First-principles data

Formula; Space group; System; Method; Remark; Result
polar orthorhombic (Pca21) HfO2 with Dy on 6.25% of the cation sites and compensating vacancies on 1.56% of the O sites; -; stress-free, one quasi-random Hf30Dy2O63 cell, uniform polarization reversal through the tetragonal structure; HSE06 on r2SCAN+rVV10 geometries; "the tetragonal structure is distorted; 4f levels left out"; calculated band gap (at the transition state) 5.5 eV
PtCu3; Pm-3m; (111) top surface, current in that plane and perpendicular to [10-1], single crystal with fully diffuse surfaces; r2SCAN + a Boltzmann size-effect model; "not checked against measurements; its bulk resistivity comes from a calculation that missed its lab check"; "thin-film resistivity at 295 K and 5 nm thickness 12.3 micro-ohm cm; thin-film resistivity at 295 K and 10 nm thickness 7.98 micro-ohm cm; thin-film resistivity at 295 K and 20 nm thickness 5.62 micro-ohm cm"
InP; F-43m; cleavage through a sheet of interstitial H in the (110) plane, 4.05 H per nm² or 1 per primitive cell of the plane, neutral cell, cut between atomic planes 2.09 Å apart, with In and P outermost on both sides; r2SCAN meta-GGA; -; "rigid decohesion energy at an opening of 0.25 Å 0.131 J/m²; rigid decohesion energy at an opening of 0.45 Å 0.338 J/m²; rigid decohesion energy at an opening of 0.55 Å 0.453 J/m²; rigid decohesion energy at an opening of 0.65 Å 0.568 J/m²; rigid decohesion energy at an opening of 0.9 Å 0.835 J/m²; rigid decohesion energy at an opening of 1.4 Å 1.225 J/m²"
Si(111) with a full layer of F, one on each top Si atom; -; etch step (*Si)3Si• + IF5(g) → (*Si)3SiF + IF4(g) (the dangling bond taking F from IF5), 1.15 nm² cell; r2SCAN+rVV10; -; "ΔE_ZPE for the barrier measured from the adsorbed state -0.03 eV; zero-point energy correction to the transition-state energy, relative to the separated reactants -0.02 eV; zero-point correction to the adsorption energy before reaction 0.01 eV; ZPE(separated products) − ZPE(separated reactants) -0.03 eV"
the Rh adatom on Al-terminated CsCl-type RhAl(210); -; ideal cut, lowest-energy termination; GGA-PBEsol; "the same calculation in r2SCAN missed its lab check on pure metals' adatoms; a lower path may exist"; "migration barrier perpendicular to [001] 2.58 eV; Ea of diffusion ⊥ [001], formation energy included, stoichiometric crystal at 300 °C 3.26 eV"
silicon oxycarbide (amorphous, 9 at% C, 0 at% H, model formula Si42C10O64); -; reaction Si-O + NH3 → Si-NH2 + H-O of one molecule with one Si-O bond, at one 1.61 Å bond picked as typical, with the attacked Si bonded to 4 O, and the leaving O to 2 Si at an angle of 129° to the bond; transition-state theory on r2SCAN+rVV10; "not checked against measurements; the glass is a bond-switching model; the attacked bond doesn't fully break; no tunnelling or back reaction"; "log10(A/s⁻¹) at 25 °C (ZPE term included in A) 11.8; log10(k/s⁻¹) at 400 °C, with the molecule already next to the bond -4.9; log10 of the reaction rate per bond in s⁻¹ at 400 °C, in equilibrium with the gas at 1 bar -7.7; log10(A/s⁻¹) at 400 °C (ZPE term included in A) 11.0; log10(k/s⁻¹) at 900 °C, with the molecule already next to the bond 1.6; log10 of the reaction rate per bond in s⁻¹ at 900 °C, in equilibrium with the gas at 1 bar -2.2"
D019 Al3Y(0001) with a flat, clean surface; -; 137 Å² surface cell; r2SCAN + Boltzmann transport; this method missed its lab check on pure metals; "surface diffuseness 1 − p (0 = fully specular) 0.336; thickness-normalised excess resistivity Δρ·d for one surface of a thick film 20.14 μΩ cm nm; diffuse fraction (1 − p) for the unrelaxed atomic positions, 0 for mirror-like reflection 0.325; thickness-normalized surface resistivity contribution, Δρ·t per surface, thick film, hypothetical perfectly diffuse surface 59.98 μΩ cm nm"
solid Re(C5H5)(CO)3; -; molecular crystal, space group P21/c, 4 formula units per primitive cell, hypothetical packing copied from the Mn analogue; rev-vdW-DF2; this method missed its lab check on differences between like compounds; Δ_subE_ZPE -3.4 kJ/mol
bare GaAs(110); -; Hf atom (bonded to 4 Cl, and to 2 As and Ga of the surface) of intact adsorbed HfCl4, coverage 0.74 per nm²; r2SCAN on r2SCAN+rVV10 geometries; less sure, as electrons probably drifted into a level that the hole pulls down; "net Bader charge of the core-ionized hafnium atom, core-hole charge included 2.17 e; Bader electrons gained by the adsorbate upon core-hole creation (overestimates the charge transfer) 0.53"
bare Si0.5Ge0.5(100), with buckled dimers (p(2×2)); -; "surface Si atom (bonded to 3 Ge; 0.9 Å below the surface's top heavy atom)"; HSE06 ΔSCF on r2SCAN+rVV10 geometries; "one random arrangement of the alloy; less sure, as electrons probably drifted into a level that the hole pulls down"; "Si 2p3/2 binding energy (referenced to the vacuum level, calibrated to one measured line) 104.51 eV; ΔBE(Si 2p3/2) vs. the substrate peak 0.28 eV"
BAs; F-43m, cubic; coherent twin interface on the (111) plane, a rotation twin, under 3% compressive strain along the plane's normal, counting the work against that constant stress, repeated every 35 Å; TASK on r2SCAN geometries; "not checked against measurements; a shift away from the gap comes only from the repetition"; "calculated BGN -0.041 eV; ΔEv relative to the perfect crystal -0.014 eV; conduction-band-edge shift with respect to the defect-free crystal, ΔE_CBM 0.027 eV"
wurtzite AlN doped with 33.3% In on the cation sites; -; (0001) film at +2% biaxial strain, one quasi-random Al32In16N48 cell, lowest unconstrained path found for polarization reversal in 48 formula units; r2SCAN meta-GGA; not checked against measurements; switching barrier Eb 83.3 meV per formula unit
4H-SiC; -; complex formed by a C vacancy and P substituting for C (VC–PC), in its lowest form at each charge; DD-r2SCAN; not checked against measurements; "lowest principal value of the elastic dipole tensor for q = +1, EF = E_VBM (positive = expansive) 4.6 eV; intermediate principal double-force moment of the defect (elastic dipole, positive = expansive), charge +1, Fermi level at the top of the valence band 5.1 eV; largest principal value of the elastic dipole tensor in charge state +1 with the Fermi level at the VBM (positive for lattice expansion) 31.2 eV"
adsorbate-free Cu (111) facet; -; C atom (bonded to 3 H and Al, and to Cu of the surface) of intact adsorbed AlMe3, coverage 1.14 per nm²; RPBE ΔSCF on r2SCAN+rVV10 geometries; not checked against measurements; C 1s core-level shift (CLS) referenced to C coordinated by 3 H and Al in the free AlMe3 molecule, aligned to the vacuum level by adding the adsorbate-free surface's work function -1.33 eV
Rh; Fm-3m, cubic; free-standing (110) slab, 0.94 nm thick,, 7 atomic layers, 300 K, current along [001]; PBEsol + non-self-consistent spin-orbit coupling on rescaled r2SCAN geometries; "not checked against measurements; functionals differ widely on its moments"; "ballistic electrical conductance per unit width with a rigid -0.2 eV shift of the Fermi level 16.2 G₀/nm; ballistic electrical conductance per unit width with a rigid -0.1 eV shift of the Fermi level 17.7 G₀/nm; ballistic electrical conductance per unit width with a rigid +0.1 eV shift of the Fermi level 17.1 G₀/nm; ballistic electrical conductance per unit width with a rigid +0.2 eV shift of the Fermi level 16.4 G₀/nm"
amorphous HfO2 with 6.7 OH per 100 Å² of surface; -; "tetrakis(ethylmethylamido)hafnium adsorbed on a full inhibitor layer of butylphosphonic acid (bound by BuPO3H2 + OH* → PC4H10O3* + H2O; 3.3 per nm²), 1.19 nm² cell"; r2SCAN+rVV10; one patch of a glass that a learned potential made; "d_min(H_molecule–H_inhibitor) 2.23 Å; elevation of the precursor's Hf above the highest non-hydrogen atom of the undisturbed layer 3.3 Å; net molecular charge in the adsorbed state (Bader partitioning) 0.02 e"
shorted TiN/PbTiO3/TiN ferroelectric capacitor (tetragonal P4mm film, all layers (001)-oriented); -; 17 cation planes thick, ending in TiO2, rock-salt TiN strained to fit the film, abrupt single-domain model, at the interface that the polarization points away from; r2SCAN+rVV10; "not checked against measurements; the electrode is strained by up to 8.1%"; "number of contacts per unit area between film O and electrode Ti atoms 13.3 per nm²; length of the shortest contact between oxygen in the film and titanium in the electrode 2.00 Å; mean contact distance between the film's oxygen and the electrode's titanium atoms 2.00 Å; number of contacts per unit area between film Ti and electrode N atoms 6.6 per nm²; length of the shortest contact between titanium in the film and nitrogen in the electrode 2.32 Å; mean contact distance between the film's titanium and the electrode's nitrogen atoms 2.32 Å"
amorphous ternary oxide containing indium and zinc in a mole ratio of 1 to 1; -; "In atom (bonded to 5 O; 3.98 Å from the defect) at interstitial H (charge -1; as H on metal; nearest metals In at 1.8 Å, Zn at 2.3 Å, Zn at 2.7 Å, Zn at 2.9 Å and Zn at 3.0 Å)"; LAK on r2SCAN geometries; "such values missed their lab check, which had only other elements; a learned potential made the glass; usually not the lowest form at this charge; includes a lasting rearrangement of the glass"; ¹¹⁵In quadrupole coupling C_Q (eQV_zz/h) 201 MHz
elementary step SiH3SiH2SiH2* + * → SiH2SiH2* + SiH3* on Si-terminated Mo5Si3(110); -; -; rev-vdW-DF2; -; "Si–Si distance at the transition state (breaking bond) 3.01 Å; magnitude of the TS imaginary frequency with the slab atoms held fixed 46 cm-1; net charge on the adsorbate at the saddle point (Bader partitioning) -0.40 e; zero-point energy correction to the forward activation energy 0.04 eV"
zinc blende AlN co-doped with 16.7% Zn and 16.7% Hf on the cation sites; -; stress-free, one quasi-random Al32Zn8Hf8N48 cell; HSE06 on r2SCAN+rVV10 geometries; this method missed its lab check; calculated band gap (counting any defect levels) 3.1 eV
dissociation of adsorbed CH3C(C)CH3 into adsorbed CH3C(C)CH2 and H on Mo(110); -; -; harmonic transition-state theory on r2SCAN+rVV10//rev-vdW-DF2; the same calculation in rev-vdW-DF2 missed its lab check on barriers; "log₁₀ of the forward rate constant kf (s⁻¹) at 200 °C 9.7; log₁₀ of the forward rate constant kf (s⁻¹) at 300 °C 10.2; log₁₀ of the forward rate constant kf (s⁻¹) at 400 °C 10.5; log10 of the reverse rate coefficient in s⁻¹ per surface site at 300 °C, for unit coverages of the reacting species 3.2"
amorphous In-Zn oxide (In:Zn = 1:3); -; "O atom (of a hydroxyl; neighbours Zn at 1.97 Å (which has 5 O), In at 2.10 Å (6 O); H at 1.011 Å; 1.01 Å from the defect) at interstitial H (charge +1; as a hydroxyl; nearest metals Zn at 2.3 Å, In at 2.5 Å, Zn at 2.7 Å, Zn at 2.7 Å and Zn at 2.8 Å)"; r2SCAN ΔSCF; "a learned potential made the glass; includes a lasting rearrangement of the glass; without the cell's charged background, about 0.2 eV higher per unit of positive charge"; O 1s core-level binding energy shift relative to the O average in the defect-free film 0.79 eV
amorphous InGaZnO4; -; "O atom (bonded to 2 In and 1 Zn; 3.60 Å from the defect) at an O vacancy holding one H (charge +1; as H on metal; the missing O was bonded to 3 In and 1 Ga; nearest metals Ga at 1.9 Å, In at 2.2 Å, In at 2.4 Å, In at 2.6 Å and Ga at 3.6 Å)"; HSE06 on r2SCAN geometries; "such values missed their lab check; a learned potential made the glass"; ¹⁷O NMR quadrupolar coupling parameter C_Q 3.97 MHz
Al12Re; Im-3, cubic; r2SCAN structure; r2SCAN meta-GGA; -; mean Fermi velocity vF 7.82 ×10⁵ m/s
amorphous ternary oxide containing indium and gallium in a mole ratio of 1 to 1; -; "In atom (neighbours O at 2.04, 2.07, 2.08 and 2.10 Å; nearest metal Ga at 3.14 Å; 2.22 Å from the defect) at an O vacancy (charge +2; the missing O was bonded to 2 In and 1 Ga; nearest metals In at 2.2 Å, In at 2.4 Å, Ga at 2.8 Å, Ga at 3.1 Å and Ga at 3.4 Å)"; HSE06 ΔSCF on r2SCAN geometries; "not checked against measurements; a learned potential made the glass; includes a lasting rearrangement of the glass; without the cell's charged background, about 0.2 eV higher per unit of positive charge"; In 3d core-level binding energy shift relative to the In average in the defect-free film 0.71 eV
gaseous nitric acid (HNO3); -; N atom (bonded to 3 O), isolated molecule; RPBE ΔSCF on r2SCAN+rVV10 geometries; -; "N 1s binding energy (referenced to the vacuum level, calibrated to one measured line) 413.99 eV; ΔBE(N 1s) vs. gas-phase NH3 (reference N bonded to 3 H) 8.47 eV"
Ru2Al3; I4/mmm; antisite disorder, long-range order parameter 0.00, where 1 is ordered and 0 random; LDA on PBEsol geometries; "run without spin, though such a defect may be magnetic; the lattice partly rebuilt itself on relaxing; a cell changed shape, which a film might not allow"; "density of states at the Fermi level 0.54 states/(eV atom); excess energy per atom over the defect-free crystal 0.325 eV atom⁻¹"
amorphous ternary oxide containing gallium and zinc in a mole ratio of 1 to 2; -; "Zn atom (neighbours O at 1.82, 1.84 and 2.23 Å; nearest metal Zn at 3.05 Å; 2.23 Å from the defect) at an O vacancy (charge +2; the missing O was bonded to 1 Ga and 3 Zn; nearest metals Ga at 2.1 Å, Zn at 2.2 Å, Zn at 2.4 Å, Zn at 3.1 Å and Zn at 3.1 Å)"; r2SCAN ΔSCF; "not checked against measurements; a learned potential made the glass; without the cell's charged background, about 0.2 eV higher per unit of positive charge"; Zn 2p core-level binding energy shift relative to the Zn average in the defect-free film 1.09 eV
polar orthorhombic (Pca21) ZrO2 with Mg on 3.12% of the cation sites and compensating vacancies on 1.56% of the O sites; -; (001) film at -1% biaxial strain, one quasi-random Zr31MgO63 cell, lowest unconstrained path found for polarization reversal in 32 formula units; r2SCAN+rVV10; -; "volume per cation site (TS) 33.43 Å3; calculated band gap (at the transition state) 4.0 eV"
Sn replacing In, plus added H, near the interface of an amorphous HfO2 layer on amorphous In2O3; -; 3.0 Å into the amorphous In2O3 from interface 1; HISS; "one site in one model; includes a wider rearrangement of the stack; the same calculation in HSE06 missed its lab check"; E(+4/+2) − EV, with EV of amorphous In2O3 1.54 eV
bare amorphous Al2O3 surface; -; "reaction MoO2Cl2 → MoO2Cl* + Cl* at a full inhibitor layer of (dimethylamino)trimethylsilane (bound by SiMe3(NMe2) → SiC4H12N* + CH3*; 0.9 per nm²), 1.11 nm² cell, gas at 10 Pa"; transition-state theory on HSE06-D3(BJ)//r2SCAN+rVV10; "not checked against measurements; one patch of a glass that a learned potential made; the product can fall back, so it assumes a further step that takes 1 s; with estimated vibrations"; "common logarithm of the net per-site reaction rate in s⁻¹ at 250 °C, competition from other reactions ignored -4.0; common logarithm of the net per-site reaction rate in s⁻¹ at 400 °C, competition from other reactions ignored -6.1; common logarithm of the net per-site reaction rate in s⁻¹ at 550 °C, competition from other reactions ignored -7.7"
zinc and silicon co-doped AlN, hexagonal BN-like polymorph with planarity enforced, 8.33% and 8.33% of cation sites respectively; -; clamped to the wurtzite phase's (0001) plane at +1% biaxial strain, one quasi-random Al40Zn4Si4N48 cell; GGA-PBEsol; not checked against measurements; "a 3.140 Å; cell parameter c 4.408 Å"